[r2SCAN+rVV10] Pb0.867Ru0.133Te (Fm-3m, #225), chemically disordered alloy: formation energy = -0.32 eV per atom
[r2SCAN+rVV10] Pb0.756Mg0.244Se (Fm-3m, #225), chemically disordered alloy: formation energy = -0.83 eV per atom
[r2SCAN] GdAl0.75Ga0.25O3 (Pnma, #62), chemically disordered alloy: formation energy = -3.41 eV per atom
[r2SCAN+rVV10] IrAg2TlBr8 (P2/m, #10): formation energy = -0.47 eV per atom
[r2SCAN+U] ferrous molybdate (FeMoO4) (P2/c, #13): formation energy = -1.85 eV per atom; vs lab value: FeMoO4 (phase not stated): formation enthalpy -257.5 kcal/mol (298 K)
[r2SCAN+rVV10] RaN2H14B2 (Pnc2, #30): formation energy = -0.42 eV per atom
[r2SCAN] stillwellite-type BaBAsO5: formation energy = -2.40 eV per atom
[r2SCAN] Ca2.5Sr1.5IrO6 (R-3c), random alloy: formation energy = -2.56 eV per atom
[r2SCAN+rVV10] Sn2SrP2 (P-3m1, #164): formation energy = -0.58 eV per atom
[r2SCAN] Ga0.625Mo0.375N (P63mc, #186), chemically disordered alloy (remark: The cell didn't keep the structure that is given, since its atoms lie 0.29 Å (rms) from their sites, so its values are those of a distorted form): formation energy = -0.32 eV per atom
[r2SCAN] LuNb0.75Ta0.25O4 (C2/c, #15), chemically disordered alloy: formation energy = -3.45 eV per atom
[r2SCAN+rVV10] AuBiTl2Br6 (P1, #1): formation energy = -0.71 eV per atom